Calculated properties

At the r²SCAN level, HfPt₆Ag (space group R3̄m) shows a shear modulus of 78 GPa and a Young's modulus of 210 GPa. At the r²SCAN level, PdHfS₂ (space group P3m1) shows a density of 7.53 g/cm³, an energy above competing phases of 163 meV/atom and a cohesive energy of 5.30 eV/atom. According to HSE06+D3, LiAs₄S₆I (space group P3̄1m) has a calculated band gap of 2.4 eV. According to r²SCAN, TaAgAl (space group Cmme) has a density of 10.41 g/cm³, an energy above competing phases of 68 meV/atom, a cohesive energy of 4.96 eV/atom and a states at Fermi level of 0.33 per eV per atom. At the HSE06 level, Mg₂Al₂Se₅ (space group P3̄m1) shows a calculated band gap of 2.1 eV. At the r²SCAN level, the (100) face of CuZn₇Ta₁₆O₄₈ (space group C2/m) (remark: may be polar) shows a surface energy of 1.2 J/m². At the r²SCAN+rVV10 level, the (210) face of Ta₃Ru₈Al₃Sn₂ (space group Pm3̄m) shows a surface energy of 3.0 J/m². Experiment gives Ba2SiO4 (Pnma) a density of 5.48 g/cm³ (Eu2+-activated phosphor). At the r²SCAN level, orthorhombic Ba₂SiO₄ shows a density of 5.44 g/cm³, an energy above competing phases of -76 meV/atom and a cohesive energy of 6.12 eV/atom. At the r²SCAN level, the (11̄1) face of Ag₂₃PbHgO₄(PO₄)₇ (space group P1) (remark: may be polar) shows a surface energy of 0.5 J/m². At the GGA-PBEsol level, TiCrCo₂Si₂ (space group Pmn2₁) shows a formation energy of -0.7 eV per atom. At the r²SCAN level, Ir₂In₂Sn (space group Pcca) shows a volume of 20 Å³ per atom. According to r²SCAN, the (110) face of BaSrHfSnO₆ (space group F4̄3m) has a surface energy of 1.5 J/m². At the r²SCAN+rVV10 level, ZnAlSbTe (space group Pca2₁) shows a formation energy of -0.4 eV per atom. According to r²SCAN, AgZn₆AlTe₂S₆ (space group Pmn2₁) has a density of 4.58 g/cm³, an energy above competing phases of 48 meV/atom and a cohesive energy of 3.16 eV/atom. According to r²SCAN, Ni3RhPt2 (space group P4/mmm) has a largest atomic moment of 1.00 μB, a magnetisation of 0.67 T, a size of the spin polarisation at Fermi level of 59 % and a lead of parallel spins over the best other order of 25 meV per magnetic atom. At the r²SCAN level, NdPa₄O₁₀ (space group R3̄m) shows a density of 9.94 g/cm³, an energy above competing phases of 1 meV/atom and a states at Fermi level of 0.44 per eV per atom. At the r²SCAN+D4 level, GaSiSe (space group P6₃mc) shows a net magnetic moment of 0.0 μB per atom. At the HSE06+D3 level, Cs₂MgGeSe₄ (space group P4₂/nnm) shows a formation energy of -1.1 eV per atom. At the r²SCAN level, Li₃Ca₂PN₄ (space group P3̄m1) shows a density of 2.87 g/cm³, an energy above competing phases of 54 meV/atom and a cohesive energy of 4.12 eV/atom. At the r²SCAN+rVV10 level, K4YSb3Te8 (space group P4332) shows a net magnetic moment of 0.0 μB per atom. According to HSE06, Cs₄Li₃MgSbTe₃ (space group C2/m) has a calculated least direct gap of 2.35 eV and a calculated band gap with spin-orbit coupling of 2.10 eV. At the r²SCAN level, LiAg₃Ta₄O₁₂ (space group R3c) shows a formation energy of -2.4 eV per atom. According to HSE06, LiCuAl2S4 (space group I-4) has a calculated band gap of 3.6 eV. At the r²SCAN level, the (310) face of Be₂Ga₂Al₄O₁₁ (space group C2/c) shows a surface energy of 1.6 J/m².